SnPtGe [F-43m] / GGA-PBEsol / average volume per atom 20.3 A^3/atom
monoclinic Al2 B1 Cu4 In1 S8 [C2, No. 5] / PBEsol+D3 / average volume per atom 17.2 A^3/atom
GaTaO4 [I41md] / HSE / average volume per atom 10.8 A^3/atom
GaAl4PAs4 [Imm2] / GGA-PBEsol / average volume per atom 22.3 A^3/atom